Computed values

amorphous phase of In-Ga-Zn-O with 1:4:1 cation stoichiometry, O atom (bonded to 3 Ga; 3.45 Å from the defect) at interstitial H (charge -1; as a hydroxyl; nearest metals Ga at 2.4 Å, Ga at 2.6 Å, Zn at 2.7 Å, Ga at 2.8 Å and In at 3.0 Å) / r²SCAN (remark: not checked against measurements; a learned potential made the glass; it may ionize in a larger cell; metals trap two of the electrons, and in HSE06 such forms are almost never as stable as charge +1; without the cell's charged background, about 0.2 eV higher per unit of positive charge; with the core hole its sign may differ) / initial-state chemical shift of the O 1s binding energy from its mean in the defect-free film: 0.41 eV / initial-state O 1s core-level shift (CLS) from the same atom's binding energy in the pristine structure: 0.16 eV
2D TaOFCl (NbOI2 prototype), F top / Cl bottom, polar input structure, geometry optimized / LDA (remark: the same calculation in r2SCAN+rVV10 missed its lab check; it has no polar well) / polar metal displacement dM along the metal–oxygen chain: 0.000 Å
P21/c monoclinic phase of HfO2 with Si dopants on 6.25% of cation sites and Sn co-dopants on 6.25%, fully relaxed Hf28Si2Sn2O64 supercell, one special quasi-random structure / LDA (remark: not checked against measurements) / short lattice constant of the pseudocubic cell: 5.026 Å / pseudocubic lattice parameter bpc, with apc ≤ bpc ≤ cpc: 5.066 Å / longest pseudocubic axis: 5.263 Å
alpha-quartz SiO2 in P3_221, S_O–B_Si, charge 0, spin 1/2, about C1 symmetry, nucleus: B with 3 O at 1.37 Å, part of the defect, 2.52 Å from the atom with the most spin / r2SCAN on HSE06 geometries / CQ(¹¹B): 3.25 MHz / net spin within the atom's Voronoi cell: -0.004 electrons
chlorine-passivated Ge(100)-2×1 surface with one chlorine atom on each dimer atom, etch step (*Ge)GeCl3 + HF(g) → *GeH + GeCl3F(g) (HF breaking the last Ge-Ge back bond; once the site has reacted with 2 Cl2), lateral cell size: 1.28 nm² / RPBE//r2SCAN+rVV10 (remark: not checked against measurements; includes the strain of a crowded layer) / adsorption energy E_ads before reaction (negative = exothermic): 0.08 eV
reaction Al(N(CH3)2)3* → Al(N(CH3)2)2* + N(CH3)2* on Al/Ni-terminated NiAl(110) precovered with 3.7 PF3 per nm², periodic surface cell of 1.64 square nanometres / RPBE//rev-vdW-DF2 (remark: the layer rearranges into a higher form than its reference, and a lower one may exist; the reactant is unbound in this method, so this means little) / activation energy from the adsorbed reactant: 0.86 eV
porous organosilicate glass (SiCOH) with two methyl groups to three Si (modelled as Si27C18O45H54), reaction Si-O + CH3OH → Si-OCH3 + H-O of one molecule with one Si-O bond, at one 1.62 Å bond picked as typical, with the attacked Si bonded to 3 O and 1 C, and the leaving O to 2 Si at an angle of 139° to the bond / PBE0-D3(BJ) on r2SCAN+rVV10 geometries (remark: the glass is a bond-switching model) / calculated band gap at Γ of the host cell before the molecule is added: 7.77 eV / calculated Eg (supercell, Γ, pre-reaction complex): 6.96 eV / calculated zone-center band gap of the transition-state supercell: 6.83 eV / calculated band gap Eg of the simulation cell (Γ point, product): 7.55 eV
polar o-phase (Pca21) HfO2 (111) film with 5 layers of metal ions and vacuum on both sides, polar along c, 1×2 lateral cell, O²⁻ excess on the positive face and equal deficit on the negative face, each 1 per 90 Å² / r2SCAN+rVV10 (remark: not checked against measurements; the k-mesh can miss a band edge) / EA of the positively polarized surface: 2.86 eV
substitutional Mo on the Ir site at the Σ3 (112)[1-10] symmetric tilt grain boundary of CsCl-type IrAl, solute coverage of one atom per 0.88 nm² / r²SCAN (remark: not checked against measurements) / Rice-Wang strengthening energy per solute atom (positive = strengthening, negative = embrittling), solute in its most stable site on either fracture surface: 0.64 eV / change in ideal work of separation per area, solute in its most stable free-surface site on either side: 0.12 J/m² / fracture-surface segregation energy, lowest over the sites of both surfaces, relative to substitutional solute in bulk IrAl (negative = attractive): 0.79 eV
θ-Al2O3, F_O–F_O, -1 charge state, spin-1/2, at O sites with 3 and 3 Al neighbors at average distances of 1.83 and 1.79 Å respectively, near-C1 symmetry / r2SCAN on HSE06 geometries / spin population summed over all Al atoms: 0.69 electrons / spin population summed over all F atoms: 0.04 electrons / spin population summed over all O atoms: 0.27 electrons
Hf0.5Zr0.5O2:Ca (Pca2₁, 6.25% cation-site substitution, 3.12% of O sites vacant for charge balance), Hf15Zr15Ca2O62 SQS (one configuration), (111) film strained biaxially by 0%, collective polarization reversal, anions crossing the cation planes, Pbcm-mediated / r2SCAN+rVV10 (remark: not checked against measurements) / energy barrier for polarization reversal: 144.4 meV per formula unit / end-point energy difference of the switching path (final minus initial) at fixed dopant arrangement: 1.3 meV per formula unit / spontaneous polarisation along c, taken as half the switched charge: 64.2 μC/cm² / Ps (⊥ film plane): 37.2 μC/cm²
reconstructed β-Si3N4(0001) surface, free of adsorbates, one impact of a neutral 50 eV Ar atom, normal incidence, impact line 0.67 Å from a N atom 0.5 Å below the top and 1.64 Å from a Si atom 0.9 Å below the top, slab at 0 K / r2SCAN molecular dynamics (remark: not checked against measurements; one trajectory, not a mean) / kinetic energy of the scattered Ar: 5.46 eV / energy ratio E1/E0 of the scattered Ar projectile: 10.9 % / angle of reflection θr of Ar relative to the normal: 6 ° / Ar scattering angle on reflection (0 = undeflected): 174 °
initially bare Mo(211), after adsorbing 8.3 S per nm², reaction 1/2 S2(g) → S(surface), 0.97 nm² cell / rev-vdW-DF2//r2SCAN+rVV10 (remark: r2SCAN+rVV10 missed its lab check; a rebuilt layer, which a real surface needn't reach; r2SCAN+rVV10's magnetism here may be an artefact) / mean ΔE_rxn from zero up to this coverage: -3.34 eV / mean energy of reaction for raising the coverage from 6.2 per nm² to this value: -2.78 eV
BiSbTe3 in P2/m, Li on Sb's site, an ordered alloy / DD-RSH-CAM + a hydrogenic model with r2SCAN's band mass (remark: an unsure finite-size correction; spin-orbit coupling matters here, and is left out; this method missed its lab check) / ε(−/0) − Ev: 0.00 eV / Ec − ε(−/0): 0.47 eV / ε(2−/−) − Ev: 0.00 eV / Ec − ε(2−/−): 0.47 eV
an As vacancy near the interface of pseudomorphic Al0.25Ga0.75As on GaAs(001), 6.4 Å into the GaAs from interface 1, at a site bonded to 4 Ga / HISS (remark: one site in one model; a metastable level in HSE06; the defect moves or rebonds away from this site; not converged with the cell's size; the same calculation in HSE06 missed its lab check) / thermodynamic charge transition level ε(-1/-2) referenced to the GaAs valence band maximum: 1.26 eV / thermodynamic charge transition level ε(-2/-3) referenced to the GaAs valence band maximum: 0.81 eV
Pt(CH3)3Cp adsorbed on Pt(111) / RPBE//rev-vdW-DF2 (remark: the same calculation in rev-vdW-DF2 missed its lab check) / formation energy (against Pt(CH3)3Cp(g)): 0.25 eV / formation energy E_f with respect to solid platinum and gaseous CH4 and H2: 10.33 eV
initially bare TiN(100), after 11.2 exchanges per nm² of N for 2 O, one impact of a neutral 25 eV Ar atom, incident along the normal, aimed at a point 0.1 Å from the highest Ti atom, on a line that passes 0.10 Å from Ti at the top and 1.69 Å from O 0.4 Å above the top, slab at 0 K, depths below the host's highest atom, negative above it / r2SCAN molecular dynamics (remark: one trajectory, not a mean) / projectile depth after 1.2 fs: -4.26 Å / projectile depth after 7.1 fs: -3.61 Å / projectile depth after 13 fs: -2.96 Å / projectile depth after 18.9 fs: -2.32 Å / projectile depth after 26.2 fs: -1.60 Å / projectile depth after 28.8 fs: -1.42 Å
reaction Co(Me-amd)2* → Co(CH3NC(CH2)NCH3)(Me-amd)* + H* on Si-terminated CoSi2(111) precovered with 8.1 Cl per nm², 1.49 nm² cell, Me-amd: N,N'-dimethylacetamidinate / optB88-vdW//rev-vdW-DF2 (remark: the same calculation in rev-vdW-DF2 missed its lab check on clean surfaces' barriers; the surface itself rearranges; includes a transfer of charge that depends on the cell, and is probably overstated) / activation energy from the adsorbed reactant: 2.48 eV
MgCl2 (10-14) surface, ligand transfer Cl* + BBr3 → Br* + BClBr2, which hands Br to a top Mg atom (originally bonded to 5 Cl), in-plane supercell area: 1.56 nm2 / ωB97M-V//r2SCAN+rVV10 (remark: r2SCAN+rVV10 missed its lab check on barriers; a lower path may exist; the saddle may be that of another motion) / activation barrier relative to the adsorbed state: 1.37 eV / ETS relative to the separated reactants: 0.62 eV / barrier for the reverse step, starting from an intermediate: 1.30 eV / Ea,overall (largest rise from any state to a later one, incl. desorption): 1.37 eV
Cu in Fm-3m, Ni_Cu-N_i pair, 4.04 Å pair in a 108-site cell, 1 host atom common to both first shells, N–Cu coordination number 6 / r²SCAN / Ni site moment, m(Ni): 0.00 μB / N site moment, m(N): 0.00 μB
amorphous In-Zn oxide (In:Zn = 1:1), Zn atom (neighbours O at 2.00, 2.02, 2.04 and 2.08 Å; nearest metal Zn at 2.76 Å), defect-free, quenched sample 6 / HSE06 ΔSCF on r2SCAN geometries (remark: not checked against measurements; a learned potential made the glass) / Zn 2p core-level binding energy shift relative to the Zn average in the defect-free film: 0.41 eV
Y2O3 in Ia-3, bixbyite, tensile strain along [100] with the remaining stresses zero / RPBE (remark: not checked against measurements; in r2SCAN an instability sets in before the peak; the crystal gives way abruptly) / ε_eng at peak tensile stress: 21.2 %
Nb4N3 in I4/mmm, Li on Nb's site, the lowest of the inequivalent sites / r²SCAN / Bader charge on Li: 0.88 e / Li site moment, m(Li): 0 μB / V_rel: -2.8 Å3 / minimum Li-N distance: 2.15 Å
single Cr adatom on monolayer h-BN / rev-vdW-DF2 (remark: the same calculation in r2SCAN+rVV10 missed its lab check on barriers) / lowest hopping diffusion barrier: 0.012 eV
gas-phase dissociative ionization e⁻ + Ti(NMe2)3(O2CH) → Ti(NMe2)3 + O2CH⁺ (rearranged) + 2 e⁻ / PBE0-D3(BJ)//ωB97X-D3(BJ) (remark: not checked against measurements) / thermochemical threshold at 0 K: 12.44 eV
Bi(C2O4)(H2O)6+ = Bi(C2O4)(OH)(H2O)3 + 2 H2O + H+ (aqueous), ligand, in any protonation state: oxalate / r2SCAN-D4/SMD//B3LYP-D4 with 12 explicit outer waters (remark: the same calculation in ωB97M-V/SMD missed its lab check; the method's mean absolute error on like measurements is 2.6 log units) / acid dissociation constant (pKa) at 25 °C: 5.1
tetragonal SrTiO3 in I4/mcm, Ru on Ti's site, net spin 2 μB at charge 0 and 1 μB at charge -1 / DD-r2SCAN (remark: depends on the cell's size; may include a distortion of the host itself) / ε(−/0) − Ev: 2.58 eV / Ec − ε(−/0): 1.17 eV
SiO2 on Si3N4, Si atom (bonded to 3 N at 1.70 to 1.74 Å and 1 Br at 2.20 Å; bonded to the added Br; 2.0 Å into the amorphous Si3N4 from the interface) at a Si dangling bond (backed by three N) with added Br (charge 0; 2.6 Å into the amorphous Si3N4 from the interface) in a stack / HSE06 ΔSCF (remark: atoms' shifts narrowly missed their lab check; one small model of the interface; the frozen core made Si's shifts 12% too large in test molecules) / XPS binding-energy shift of Si 2p from the same atom's defect-free value: 0.63 eV
amorphous phase of In-Ga-Zn-O with 4:1:1 cation stoichiometry, O atom (bonded to 3 In; 3.76 Å from the defect) at an O vacancy with one H 2.6 Å away (charge -1; as H on metal; the missing O was bonded to 3 In and 1 Zn; the metals nearest to the vacant site are Ga at 1.7 Å, In at 1.7 Å, In at 2.5 Å, In at 2.9 Å and Zn at 3.2 Å) / LAK on r2SCAN geometries (remark: such values missed their lab check; a learned potential made the glass; metals trap two of the electrons, and in HSE06 such forms are almost never as stable as charge +1) / C_Q(¹⁷O): 5.46 MHz
m-ZrO2, point defect Te_O, charge +1, spin 1/2, on the O site with 3 Zr at a mean 2.09 Å, about C1 symmetry, nucleus: Te with 2 O at 2.40 to 2.64 Å and 4 Zr at 2.60 to 2.96 Å, part of the defect and with the most spin / DD-PBE0 on HSE06 geometries (remark: this charge is never the stable one; the isotropic part lacks core polarization) / isotropic ¹²⁵Te hyperfine coupling a: -159 MHz / anisotropic ¹²⁵Te hyperfine constant b (A∥ = a + 2b): -690 MHz
interstitial H in amorphous In-Ge-O with an In/Ge atomic ratio of 5/1, Fermi level at the conduction band edge, relative to ½H2 / HSE06 (relaxed in HSE06) (remark: a learned potential made the glass; not checked against measurements; some of its traps are shallow in r2SCAN, and may ionise in a larger cell) / σ of the defect formation energy E^f over all sampled sites for q = -1: 0.39 eV
MFM capacitor at V = 0 (film: Pca21 Hf0.5Zr0.5O2 (001), both electrodes: TiN (111) with Ti termination), 8 cation planes thick, ordered alloy, rock-salt TiN strained to fit the film, abrupt single-domain model, polarization counted from cubic fluorite, with Sc in place of all the outermost cations and 1/2 O removed for each outermost cation at its top interface, polarized toward the top interface / LDA on r2SCAN+rVV10 geometries (remark: not checked against measurements; a band edge may be pinned at the Fermi level; the film became distorted at an interface) / out-of-plane electric field E_film (negative if opposed to the polarization P): -2.1 MV/cm